DFT (PBEsol) predicts that tetragonal BaBe2PAs [I4mm] has a compression modulus of 67 GPa.
PET-MAD-S 1.6 (machine-learned potential) predicts that trigonal Zn2Cd4SeTe5 [P3m1] has a compression modulus of 42 GPa.
DFT (r2SCAN) gives tetragonal K2AgOBr [P4/mmm] a compression modulus of 33 GPa.
DFT (PBEsol) predicts that BaFeSO [P21/m] (remark: doubtful: it relaxed to a cell whose proportions differ from the given one's by over 8%) has a compression modulus of 67 GPa.